Task: estimate the GGA-PBEsol result for PbCdTe$_2$ (P3m1, #156).
Answer: formation energy -0.2 eV per atom

Task: estimate the PET-OMat-S (machine-learned potential) result for PtCuAl (F$\bar{4}$3m, #216).
Answer: formation energy -0.4 eV per atom

Q: What does MACE-MPA-0 (machine-learned potential) give for LiAg$_7$O$_4$ (C2/m, #12)?
A: The formation energy is -0.4 eV per atom.

Q: What does GGA-PBEsol give for aluminum tantalate (P$\bar{4}$m2, #115)?
A: The formation energy is -2.8 eV per atom.

Q: What does MACE-MPA-0 (machine-learned potential) give for Fe$_2$Ni (Cmme, #67)?
A: The formation energy is 0.0 eV per atom.

Q: What does LDA give for KCuZrS$_3$ (Cmcm, #63) (remark: doubtful: it includes the strain energy of another functional's geometry)?
A: The formation energy is -1.4 eV per atom.

Q: What does LDA give for ZrV$_2$N$_3$ (I4/mmm, #139) (remark: doubtful: it includes the strain energy of another functional's geometry)?
A: The formation energy is -1.8 eV per atom.

Q: What does GGA-PBE give for Hf$_2$SnSiO$_8$ (I$\bar{4}$m2, #119)?
A: The formation energy is -2.7 eV per atom.

Q: What does BLYP give for W$_3$Si (P4$_2$/nbc, #133) (remark: doubtful: it includes the strain energy of another functional's geometry)?
A: The formation energy is 0.1 eV per atom.

Q: What does r²SCAN give for In5Al2GaTe8 (C2)?
A: The formation energy is -0.4 eV per atom.

Task: estimate the GGA-PBE result for Ni$_2$NF (P$\bar{4}$m2, #115) (remark: doubtful: it includes the strain energy of another functional's geometry).
Answer: formation energy -0.4 eV per atom

Task: estimate the PET-OMat-S (machine-learned potential) result for InFePBr (P4mm, #99) (remark: doubtful: it includes the strain energy of another functional's geometry).
Answer: formation energy 0.0 eV per atom